Simulation summary

Compound  Symmetry  Functional  Result
Ca2Bi2O7  Imma  DFT-r2SCAN  volume 14.1 A^3/atom
Al15CrN16  P3m1, #156  DFT-r2SCAN  net magnetic moment μ 0.00 μB per atom
MgZn3TeS3  Cmc21  r²SCAN+rVV10  volume 22.2 A^3/atom
Gd7Cu16TaO32  P1, #1  r²SCAN+U  ΔHf -1.86 eV atom⁻¹